Compound & Symmetry & Case & Method & Remark & out-of-plane strain normal to (001) [%] \\
\hline
NaYAsBr & #123 & -1% biaxial strain parallel to (001) & PBEsol & - & 0.343 \\
lithium indate & #129 & +1.5% biaxial strain parallel to (001) & PBE+D3(BJ) & - & -0.977 \\
Ru2IrNi2Al5 & #99 & +0.75% biaxial strain parallel to (001) & PBEsol & - & -0.567 \\
Sn3ZnO4 & #25 & +3% biaxial strain parallel to (001) & PBE+D3(BJ) & doubtful & -2.177 \\